First-principles data

| Crystal | Space group | System | Theory | Result |
|---|---|---|---|---|
| Cu$_{3}$TaTeSe$_{3}$ | R3m, rhombohedral | - | r2SCAN meta-GGA | static dielectric constant 7.3 |
| MgHgS$_{2}$ (magnesium mercury sulfide) | R3m, rhombohedral | - | r2SCAN meta-GGA | highest mode slope 9.6 cm-1/GPa; highest mode Gruneisen parameter 1.71; least Gruneisen parameter of modes from 50 cm-1 0.93; bulk modulus 59 GPa |
| Ba$_{3}$SnP$_{3}$ (barium tin phosphide) | P2$_{1}$/c, monoclinic | at 600 K | r2SCAN+rVV10 | lattice thermal conductivity 0.47 W/(m K); isotopically pure lattice thermal conductivity 0.47 W/(m K); lattice thermal conductivity in 100 nm grains 0.43 W/(m K); lattice thermal diffusivity 0.36 mm²/s; isochoric heat capacity 1.30 MJ/(m³ K); heat capacity weighted anharmonic linewidth percent of frequency 7.4 |
| Nb-Ni-In compound NbNiIn | F$\bar{4}$3m, cubic | at 300 K | r2SCAN meta-GGA | frequency below which heat is carried (50%) 78 cm-1; frequency below which heat is carried (90%) 172 cm-1 |